First-principles data

PBEsol on HSE06 geometries run on zinc blende GaAs, Be_Ga–V_As complex, charge -1, spin 1/2, about Cs symmetry, nucleus: As with 4 Ga at 2.44 to 2.52 Å, 5.95 Å from the atom with the most spin, mean of 2 alike (remark: this charge is never the stable one; the isotropic part lacks core polarization; in a test radical the isotropic part was over 25% off the all-electron value) finished: isotropic hyperfine coupling to arsenic-75 = 122 MHz, ⁷⁵As dipolar hyperfine coupling A_dip (A∥ = A_iso + 2A_dip) = 6.41 MHz
DD-PBE0 on HSE06 geometries run on wurtzite GaN, As_N–Li_Ga complex, charge -1, spin 1/2, about C3v symmetry, nucleus: As with 3 Ga at 2.30 Å and 1 Li at 2.39 Å, part of the defect and with the most spin (remark: the isotropic part lacks core polarization) finished: isotropic hyperfine coupling to arsenic-75 = 610 MHz, ⁷⁵As dipolar hyperfine coupling A_dip (A∥ = A_iso + 2A_dip) = 178 MHz